First-principles data

compound & system & theory & remark & result \\
\hline
inward diffusion of B at the Si-terminated NiSi2(111) surface & 2.0 B atoms/nm², from its most stable site up to 2.58 Å deep to that 2.58 to 5.16 Å deep & r2SCAN+rVV10 on rescaled rev-vdW-DF2 geometries & not checked against measurements; a host atom moved far off its site; metastable, as a structure with a displaced host atom lies lower; a lower minimum on the outer side makes the barrier from there higher; the saddle leads to a state with a displaced host atom & overall activation barrier Ea (not ZPE-corrected) 1.07 eV \\
(101)-oriented alpha-cristobalite SiO₂ with a silanol number of 4.9 OH/nm2 (all single silanols) & reaction O-In(acac)2* + H2O → O-In(OH)(acac)* + Hacac (co-reactant's ligand exchange; following O-H* + In(acac)3 → O-In(acac)2* + Hacac; the grafted In is bonded to one O and one OH of the surface), simulation box cross-sectional area: 1.63 nm2 & HSE06-D3(BJ)//r2SCAN+rVV10 & r2SCAN+rVV10 missed its lab check on barriers; a higher saddle may lie on the way; a lower path may exist; the path ends above the lowest product, and the step's own rise may be far lower & overall Ea (max. rise from any state to a later state, incl. desorption) 2.21 eV \\
Si(111), with one H on each top Si atom & etch step (*Si)3Si• + XeF2(g) → (*Si)3SiF + XeF(g) (the dangling bond taking F from XeF2), 1.15 nm² cell & HSE06-D3(BJ)//r2SCAN+rVV10 & this method missed its lab check on barriers; no saddle was found; other bonds change too; semilocal DFT tends to lower or remove radicals' barriers & overall Ea (max. rise from any state to a later one, incl. desorption) 2.77 eV \\
inward hopping of F at the Ti (0001) facet & 1.9 F atoms per nm², from the lowest-energy adsorption site to the lowest-energy subsurface site at depth ≤ 2.15 Å & BEEF-vdW on rescaled rev-vdW-DF2 geometries & not checked against measurements; magnetic, but relaxed without spin & overall activation barrier Ea (not ZPE-corrected) 2.82 eV \\